Calculated properties

asymmetric 45.0° grain boundary (4 -4 1)/(-1 -14 10) (Σ99) in L12 Al3Sc
functional: r2SCAN meta-GGA
V_exc per unit area: 0.50 Å
smallest distance between two Al atoms: 2.51 Å
minimum Al-Sc distance: 2.73 Å
smallest distance between two Sc atoms: 3.05 Å

asymmetric 22.6° grain boundary (13 -11 3)/(7 13 -9) (Σ13) in fcc Cu
functional: r2SCAN meta-GGA
V_exc per unit area: 0.20 Å
smallest distance between two Cu atoms: 2.30 Å

the a fault with a vector of about [0.35 -0.38 0.46], which began as the antiphase boundary on (2 3 1) with displacement vector 1/2[1 -1 1] in CsCl-type NiAl
functional: r2SCAN meta-GGA
remark: it slid to another displacement vector as it relaxed
V_exc per unit area: 0.20 Å
smallest distance between two Al atoms: 2.66 Å
minimum Al-Ni distance: 2.44 Å
smallest distance between two Ni atoms: 2.58 Å